Simulation summary

With DFT (PBEsol), we obtain for PdCu$_{2}$Sn$_{4}$ (space group R-3m) a density of states within about 0.2 eV of the Fermi level of 0.368 states/eV per atom, a shear modulus (Hill average) of 31.44 GPa, a Young's modulus (Hill average) of 84.49 GPa, an elastic constant C11 of 125.5 GPa, an elastic constant C12 of 80.89 GPa and an elastic constant C13 of 63.50 GPa.

With OFR2, we obtain for Ta3FeRh2 (space group P4/mmm) a density of states within about 0.2 eV of the Fermi level of 0.958 states/eV per atom.

With TM, we obtain for W$_{3}$Co (space group Pm-3n) a density of states within about 0.2 eV of the Fermi level of 1.069 states/eV per atom, a spin polarisation near the Fermi level of -25.41 % and a largest spin moment on one atom of 1.136 μB.

With hybrid DFT (HSE06), we obtain for MgLuScIn (space group F-43m) a density of states within about 0.2 eV of the Fermi level of 0.541 states/eV per atom, a mean Fermi velocity of 4.328 10⁵ m/s, a shear modulus (Hill average) of 32.67 GPa, a Young's modulus (Hill average) of 83.20 GPa, an elastic constant C11 of 74.64 GPa and an elastic constant C12 of 54.50 GPa.

With DFT (r2SCAN), we obtain for Y$_{3}$ZnAl$_{2}$ (space group P4/mmm) (constrained to the Sc$_{3}$ZnAl$_{2}$ lattice) a density of states within about 0.2 eV of the Fermi level of 0.398 states/eV per atom, a Drude plasma energy (mean over directions) of 3.087 eV, a Drude plasma energy (in the basal plane) of 3.159 eV, a Drude plasma energy (along c) of 2.938 eV, a resistivity times mean free path, ρλ (mean over directions) of 23.75 10⁻¹⁶ Ω m² and a resistivity times mean free path, ρλ (in the basal plane) of 21.89 10⁻¹⁶ Ω m².

Calculations on Hf2V3Cr (space group R-3m) with DFT (PBEsol) yield a density of states within about 0.2 eV of the Fermi level of 1.486 states/eV per atom, a shear modulus (Hill average) of 34.12 GPa, a Young's modulus (Hill average) of 95.91 GPa, an elastic constant C11 of 212.0 GPa, an elastic constant C12 of 134.1 GPa and an elastic constant C13 of 150.1 GPa.

With r2SCAN+SOC, we obtain for HfZrCN (space group I4$_{1}$md) a density of states within about 0.2 eV of the Fermi level of 0.220 states/eV per atom.

With GAM, we obtain for TiIn (space group P4/mmm) a density of states within about 0.2 eV of the Fermi level of 1.005 states/eV per atom and a mean Fermi velocity of 3.181 10⁵ m/s.

With DFT (r2SCAN), we obtain for V$_{2}$Nb$_{3}$N$_{5}$ (space group P-6m2) (constrained to the Ta$_{2}$Nb$_{3}$N$_{5}$ lattice) a density of states within about 0.2 eV of the Fermi level of 0.109 states/eV per atom.

With DFT-LDA, we obtain for YAlGa (space group P-6m2) (remark: doubtful: it relaxed to a cell whose proportions differ from the given one's by over 8%) a density of states within about 0.2 eV of the Fermi level of 0.375 states/eV per atom, a mean Fermi velocity of 6.195 10⁵ m/s, a shear modulus (Hill average) of 62.13 GPa, a Young's modulus (Hill average) of 150.2 GPa, an elastic constant C11 of 194.2 GPa and an elastic constant C12 of 39.36 GPa.

Calculations on orthorhombic Cu$_{3}$Ge (-0.75% biaxial strain parallel to (001)) with DFT-LDA yield a density of states within about 0.2 eV of the Fermi level of 0.280 states/eV per atom.

Calculations on Ta2TiNb3 (space group R-3m) with DFT-LDA yield a density of states within about 0.2 eV of the Fermi level of 1.105 states/eV per atom.

Calculations on LiBa2NS (space group P4/mmm) with DFT (r2SCAN) yield a density of states within about 0.2 eV of the Fermi level of 0.088 states/eV per atom.

Calculations on NbP (space group Pnma) (on the lattice of WP) with DFT (r2SCAN) yield a density of states within about 0.2 eV of the Fermi level of 0.333 states/eV per atom.

With TM, we obtain for TiSnTe$_{4}$ (space group P3m1) (+1.5% biaxial strain parallel to (0001)) a density of states within about 0.2 eV of the Fermi level of 0.499 states/eV per atom.

With DFT (r2SCAN), we obtain for TaWV$_{2}$Ge$_{2}$ (space group P4mm) a density of states within about 0.2 eV of the Fermi level of 0.654 states/eV per atom.

Calculations on Zr2Ge (space group I4/mcm) with DFT (PBEsol) yield a density of states within about 0.2 eV of the Fermi level of 0.502 states/eV per atom.

With AM05, we obtain for Y2NiN2 (space group I4/mmm) a density of states within about 0.2 eV of the Fermi level of 0.252 states/eV per atom.

With hybrid DFT (HSE06), we obtain for tetragonal Ag4CuGaAs (space group P4/mmm) (remark: doubtful: it relaxed to a cell whose proportions differ from the given one's by over 8%) a density of states within about 0.2 eV of the Fermi level of 0.239 states/eV per atom.

With LDA (VWN), we obtain for Ca2LaN2 (space group R-3m) a density of states within about 0.2 eV of the Fermi level of 0.228 states/eV per atom.

Calculations on AgCu2AsTe4 (space group I-42m) (+0.8% biaxial strain in the (001) plane) with optB88-vdW yield a density of states within about 0.2 eV of the Fermi level of 0.286 states/eV per atom.

Calculations on MgIn3O (space group Pm-3m) with N12 yield a density of states within about 0.2 eV of the Fermi level of 0.442 states/eV per atom, an elastic constant C11 of 37.40 GPa, an elastic constant C12 of 46.56 GPa and an elastic constant C44 of -1.41 GPa.

With optB86b-vdW, we obtain for Mg3Sc4Al (space group P4/mmm) a density of states within about 0.2 eV of the Fermi level of 0.988 states/eV per atom.

Calculations on NbCoNiAl (space group F-43m) with optB86b-vdW yield a density of states within about 0.2 eV of the Fermi level of 1.006 states/eV per atom, a mean Fermi velocity of 2.112 10⁵ m/s, a spin polarisation near the Fermi level of -22.86 % and a largest spin moment on one atom of 0.506 μB.